{"formula": "La2RuSi3 (lanthanum ruthenium silicide)", "sg": "Fmmm", "xc": "DFT-r2SCAN", "interband ε_2 averaged over 800–2500 nm": 29}
{"formula": "AgIr2O6 (silver iridium oxide)", "sg": "P-31m", "xc": "DFT-r2SCAN", "avg. Bader charge (Ag) [e]": 1.01, "avg. Bader charge (Ir) [e]": 2.07, "avg. Bader charge (O) [e]": -0.86}
{"formula": "Cs-K-Na compound CsK3Na8", "sg": "P3m1", "xc": "DFT-r2SCAN", "avg. Bader charge (Cs) [e]": 0.48, "avg. Bader charge (K) [e]": 0.61}
{"formula": "Mo2N (molybdenum nitride)", "sg": "Pmm2", "xc": "DFT-r2SCAN", "mean atoms-in-molecules (AIM) basin volume for Mo [Å3]": 13.5, "mean atoms-in-molecules (AIM) basin volume for N [Å3]": 8.9}
{"formula": "Rb2SiBrCl5", "sg": "I4mm", "xc": "r²SCAN+rVV10 shifted to the HSE06 gap", "photon energy at which the direct absorption coefficient reaches 1 μm⁻¹ [eV]": 4.46, "calculated optical absorption onset relative to E_g [eV]": 0.62, "photon energy at which the direct absorption coefficient reaches 10 μm⁻¹ [eV]": 5.88, "coefficient of direct absorption for 589 nm light [per μm]": 0.00, "η_max of an ideal 0.5 μm thick solar cell (direct transitions only) [%]": 0.0}
{"formula": "Hf-Rh-Cu compound Hf2RhCu", "sg": "P4/mmm", "xc": "DFT-r2SCAN", "interband contribution to ε_2 at 0.5 eV": 52, "interband contribution to ε_2 at 0.75 eV": 42, "interband contribution to ε_2 at 1 eV": 34, "interband contribution to ε_2 at 1.25 eV": 23, "interband contribution to ε_2 at 1.5 eV": 20, "interband contribution to ε_2 at 2 eV": 13}
{"formula": "ordered Sn0.5Ge0.5Te", "sg": "R3m", "xc": "r²SCAN+rVV10", "bandgap pressure coefficient α_P [meV/GPa]": -107, "calculated change in band gap per unit volumetric strain [eV]": 2.63, "calculated a_V (lowest direct gap) [eV]": 1.47, "bulk modulus under hydrostatic loading [GPa]": 24.7}
{"formula": "Zr-Fe-Ir compound Zr2Fe3Ir", "sg": "R-3m", "xc": "DFT-r2SCAN", "avg. Bader charge (Zr) [e]": 1.46, "avg. Bader charge (Fe) [e]": -0.29, "avg. Bader charge (Ir) [e]": -2.04}